DFT results

Ba2NbPbO6 [P4/mmm], on the lattice of Sr2NbPbO6 / DFT-PBEsol / mean nearest-neighbor separation: 2.205 angstrom / average distance from the Ba site to its 12 nearest neighbors: 2.959 angstrom
PbCd2F6 [I4/mmm], +3% biaxial strain in the (001) plane, other dimensions held / DFT-PBE / mean nearest-neighbor separation: 2.464 angstrom / d_min(Pb–first shell): 2.578 angstrom / distance from lead to the furthest atom in its first coordination sphere: 2.578 angstrom
PbZrO₃ [P4mm, No. 99] / rev-vdW-DF2 / mean nearest-neighbor separation: 2.150 angstrom / lattice parameter a: 4.145 angstrom / average distance from the Zr site to the atoms in its nearest-neighbour shell: 1.988 angstrom
Cs3ZnCl5 [I4/mcm], on the lattice of Rb3ZnCl5 / DFT-PBEsol / mean nearest-neighbor separation: 2.725 angstrom / average distance from the Cs site to the atoms in its nearest-neighbour shell: 3.443 angstrom
HfWB [P3m1, No. 156], using the HfWC cell parameters / DFT-PBEsol / mean nearest-neighbor separation: 2.200 angstrom / average distance from the B site to its 6 nearest neighbors: 2.227 angstrom
CdPTe₃ [C2/m, No. 12], (001) biaxial strain, ε∥ = -4.5%, ε⊥ = 0 / PBE+D3(BJ) / mean nearest-neighbor separation: 2.508 angstrom / d_min(Cd–first shell): 2.943 angstrom / distance from cadmium to the furthest atom in its first coordination sphere: 2.948 angstrom
B20 CoSi, (001) biaxial strain, ε∥ = -3%, ε⊥ = 0 / DFT-PBEsol / mean nearest-neighbor separation: 2.253 angstrom / d_min(Co–first shell): 2.253 angstrom / distance from cobalt to the furthest atom in its first coordination sphere: 2.675 angstrom
InS, freestanding sheet, uniaxial strain of -1.6% in the sheet plane, transverse to the shortest primitive vector / DFT-PBE / mean nearest-neighbor separation: 2.535 angstrom / thickness between the outermost atoms: 5.203 angstrom / d_min(S–first shell): 2.535 angstrom / distance from sulfur to the furthest atom in its first coordination sphere: 2.544 angstrom / in-plane strain perpendicular to the loading direction: 0.485 %
Cs₂WCl₆ [Fm-3m, No. 225], using the Rb₂WCl₆ cell parameters / DFT-PBEsol / mean nearest-neighbor separation: 2.609 angstrom / average distance from the Cs site to its 12 nearest neighbors: 3.485 angstrom
Ta₉Co₂S₆ [P-62m, No. 189], (0001) biaxial strain, ε∥ = +1.5%, ε⊥ = 0 / DFT-PBE / mean nearest-neighbor separation: 2.473 angstrom / d_min(Ta–first shell): 2.431 angstrom / distance from tantalum to the furthest atom in its first coordination sphere: 2.573 angstrom
WMoO₄ [P2₁/c, No. 14], using the WVO₄ cell parameters / DFT-PBE / mean nearest-neighbor separation: 1.946 angstrom / average distance from the Mo site to its 6 nearest neighbors: 2.025 angstrom
Mn₂NiZn [P4/mmm, No. 123], +2% [100] uniaxial strain, lateral dimensions fixed / DFT-PBE / mean nearest-neighbor separation: 2.569 angstrom / d_min(Zn–first shell): 2.647 angstrom / distance from zinc to the furthest atom in its first coordination sphere: 3.068 angstrom